{"formula": "NbSeSCl2", "case": "sheet", "xc": "PBE0@PBE", "calculated direct band gap [eV]": 3.042}